Simulation summary

amorphous GaZnO_x (Ga/Zn = 5/1), O atom (neighbours Ga at 1.83 Å (which has 5 O), Ga at 1.84 Å (4 O), Zn at 2.01 Å (5 O)), non-defective cell, melt-quench realization 8, spectrum broadened by 1 eV, photon energies calibrated using the experimental ZnO peak
functional: LAK with a full core hole on r2SCAN geometries
remark: such values missed their lab check; a learned potential made the glass
oxygen K-edge photoabsorption onset (defined by σ reaching 0.25 Mb): 532.62 eV
spectral centroid Ec of the oxygen K-edge absorption in the range 528 to 548 eV: 538.92 eV
position of the 1st of 3 absorption peaks at the O K edge: 534.6 eV
O K-edge XAS peak position (peak 2 of 3): 538.2 eV
photon energy at the 3rd of 3 O K-edge absorption maxima: 546.5 eV

amorphous InGaO_x (In/Ga = 1/5), O atom (neighbours Ga at 1.81 Å (which has 4 O), Ga at 1.84 Å (4 O), Ga at 2.06 Å (6 O)), non-defective cell, melt-quench realization 3, spectrum broadened by 1 eV, photon energies calibrated using the experimental ZnO peak
functional: r2SCAN with half a core hole
remark: such values missed their lab check; a learned potential made the glass
oxygen K-edge photoabsorption onset (defined by σ reaching 0.25 Mb): 532.84 eV
spectral centroid Ec of the oxygen K-edge absorption in the range 528 to 548 eV: 539.43 eV
position of the 1st of 2 absorption peaks at the O K edge: 535.8 eV
O K-edge XAS peak position (peak 2 of 2): 539.3 eV